Q: What does TASK on r2SCAN geometries give for R-3c α-Ga2O3 with 1.56% Mo_Ga (Mo concentration 6.5×10²⁰ cm⁻³) (periodically doped with neutral impurities, r2SCAN cell parameters from before doping, excluding SOC) (remark: not checked against measurements)?
A: The band velocity relative to the undoped band's (corrected for the array's band folding, conduction band, at the level that one electron per dopant would reach) is 0.99, the spectral weight kept by the unfolded band (conduction band, at the level that one electron per dopant would reach) is 98 %, the share of the band on Mo (conduction band, at the level that one electron per dopant would reach) is 0.3 % and the share of the band on the replaced atom before doping (conduction band, at the level that one electron per dopant would reach) is 0.9 %.

Task: estimate the r²SCAN result for bulk Ge (Fd-3m) containing Cd_Ge defects at a site fraction of 1.56% (6.8×10²⁰ cm⁻³) (periodically doped with neutral impurities, r2SCAN cell parameters from before doping, excluding SOC, CB edge read at the L point) (remark: not checked against measurements; the band is ill-defined at some k-points; the mass is rough, as the band is strongly mixed).
Answer: band velocity relative to the undoped band's (corrected for the array's band folding, at the Fermi surface) 0.94

Task: estimate the LAK on r2SCAN+rVV10 geometries result for nitrogen-doped 2H-MoTe2 (P63/mmc) at a doping concentration of 1.6×10²¹ cm⁻³ (6.25% of Te sites) (bulk layered material, ordered neutral dopants, lattice constants fixed at pristine r2SCAN+rVV10 values, SOC neglected) (remark: not checked against measurements).
Answer: band velocity relative to the undoped band's (corrected for the array's band folding, valence band, at the level that one hole per dopant would reach) 0.90, spectral weight kept by the unfolded band (valence band, at the level that one hole per dopant would reach) 59 %, share of the band on N (valence band, at the level that one hole per dopant would reach) 0.4 % and share of the band on the replaced atom before doping (valence band, at the level that one hole per dopant would reach) 1.1 %

Task: estimate the HSE06 on r2SCAN geometries result for tin-doped Si3Ge (P-4m2) containing 3.8×10²⁰ cm⁻³ of substitutional Sn_Si (1.04% of that sublattice) (ordered alloy, neutral dopants (periodic supercell), site neighbored by 2 Si and 2 Ge, pristine r2SCAN lattice, site symmetry mm2, spin-orbit coupling excluded) (remark: not checked against measurements; another form is close in energy, and other methods may prefer it).
Answer: band velocity relative to the undoped band's (corrected for the array's band folding, conduction band, at the level that one electron per dopant would reach) 1, spectral weight kept by the unfolded band (conduction band, at the level that one electron per dopant would reach) 99 %, share of the band on Sn (conduction band, at the level that one electron per dopant would reach) 0.8 % and share of the band on the replaced atom before doping (conduction band, at the level that one electron per dopant would reach) 0.7 %

Task: estimate the TASK on r2SCAN geometries result for Re-doped In2O3 (Ia-3, 9.5×10²⁰ cm⁻³, 3.12% of In sites substituted) (charge-neutral periodic doping, site bonded to 6 oxygen atoms, cell fixed to the undoped r2SCAN lattice, dopant site symmetry -3, no spin-orbit interaction) (remark: not checked against measurements).
Answer: band velocity relative to the undoped band's (corrected for the array's band folding, at the Fermi surface) 0.97, spectral weight kept by the unfolded band (at the Fermi surface) 97 %, share of the band on Re (at the Fermi surface) 1.8 % and share of the band on the replaced atom before doping (at the Fermi surface) 1.7 %

Task: estimate the HSE06 on r2SCAN geometries result for Y-substituted cubic SrTiO3 (Pm-3m) ([Y] = 2.1×10²¹ cm⁻³, 12.5% of Sr sites) (periodically doped with neutral impurities, r2SCAN cell parameters from before doping, excluding SOC) (remark: not checked against measurements; forms that distort the whole host were lower).
Answer: band velocity relative to the undoped band's (corrected for the array's band folding, at the Fermi surface) 0.99, spectral weight kept by the unfolded band (at the Fermi surface) 99 %, share of the band on Y (at the Fermi surface) 0.6 % and share of the band on the replaced atom before doping (at the Fermi surface) 0.2 %

Q: What does TASK on r2SCAN geometries give for 1.4×10²¹ cm⁻³ C-doped GaAlAs2 (P-4m2 host, Al-site dopant fraction 12.5%) (non-SOC calculation, ordered alloy host at its undoped r2SCAN lattice constants, periodic neutral impurity array) (remark: not checked against measurements)?
A: The band velocity relative to the undoped band's (corrected for the array's band folding, conduction band, at the level that one electron per dopant would reach) is 0.92, the spectral weight kept by the unfolded band (conduction band, at the level that one electron per dopant would reach) is 69 %, the share of the band on C (conduction band, at the level that one electron per dopant would reach) is 8.6 % and the share of the band on the replaced atom before doping (conduction band, at the level that one electron per dopant would reach) is 1.0 %.

Task: estimate the TASK on r2SCAN geometries result for In2O3 (Ia-3) with Br on 2.08% of the O sites (9.5×10²⁰ cm⁻³) (periodic array of neutral dopants, at the undoped r2SCAN lattice, no spin-orbit coupling) (remark: not checked against measurements).
Answer: band velocity relative to the undoped band's (corrected for the array's band folding, at the Fermi surface) 1, spectral weight kept by the unfolded band (at the Fermi surface) 97 %, share of the band on Br (at the Fermi surface) 1.1 % and share of the band on the replaced atom before doping (at the Fermi surface) 0.9 %

Task: estimate the LAK on r2SCAN geometries result for AlAs (F-43m) with Si on 6.25% of the Al sites (1.4×10²¹ cm⁻³) (periodic array of neutral dopants, at the undoped r2SCAN lattice, no spin-orbit coupling) (remark: not checked against measurements).
Answer: band velocity relative to the undoped band's (corrected for the array's band folding, at the Fermi surface) 0.86, spectral weight kept by the unfolded band (at the Fermi surface) 76 %, share of the band on Si (at the Fermi surface) 15 % and share of the band on the replaced atom before doping (at the Fermi surface) 4.0 %

Task: estimate the LAK on r2SCAN geometries result for F-43m ZnSe containing 6.9×10²⁰ cm⁻³ of N_Se defects (3.12% of Se sites) (periodically doped with neutral impurities, r2SCAN cell parameters from before doping, excluding SOC) (remark: not checked against measurements).
Answer: band velocity relative to the undoped band's (corrected for the array's band folding, at the Fermi surface) 0.95, spectral weight kept by the unfolded band (at the Fermi surface) 95 %, share of the band on N (at the Fermi surface) 3.2 % and share of the band on the replaced atom before doping (at the Fermi surface) 2.4 %

Task: estimate the r²SCAN result for InSb (F-43m) with Zn on 1.56% of the In sites (2.3×10²⁰ cm⁻³) (periodic array of neutral dopants, at the undoped r2SCAN+rVV10 lattice, no spin-orbit coupling) (remark: not checked against measurements).
Answer: band velocity relative to the undoped band's (corrected for the array's band folding, at the Fermi surface) 0.99, spectral weight kept by the unfolded band (at the Fermi surface) 99 %, share of the band on Zn (at the Fermi surface) 0.5 % and share of the band on the replaced atom before doping (at the Fermi surface) 0.3 %

Task: estimate the r²SCAN result for AlAs (F-43m) with C on 3.12% of the Al sites (6.8×10²⁰ cm⁻³) (periodic array of neutral dopants, at the undoped r2SCAN lattice, no spin-orbit coupling) (remark: not checked against measurements).
Answer: band velocity relative to the undoped band's (corrected for the array's band folding, conduction band, at the level that one electron per dopant would reach) 0.77, spectral weight kept by the unfolded band (conduction band, at the level that one electron per dopant would reach) 62 %, share of the band on C (conduction band, at the level that one electron per dopant would reach) 14 % and share of the band on the replaced atom before doping (conduction band, at the level that one electron per dopant would reach) 1.8 %